Simulation summary

fluorinated m-HfO₂(001) with 7.6 bridging F/nm², surface Hf atom (bonded to 4 O and 2 F, and to O of the adsorbate; 1.0 Å below the adsorbate-free surface's top heavy atom; one of 2 alike) beside reacted Si(OEt)4 (split into C6H15O3Si (on Hf and O) and C2H5O (on Hf)), areal coverage of 0.95 per square nanometer | PBEsol ΔSCF on r2SCAN+rVV10 geometries (remark: its lab check passed, but had no case like this; one of several forms of this termination; the surface is metastable, as it has a lower form; other products may be lower; less sure for a transition metal in a compound) | Hf 4f7/2 chemical shift referenced to the substrate's own Hf 4f7/2 line 0.20 eV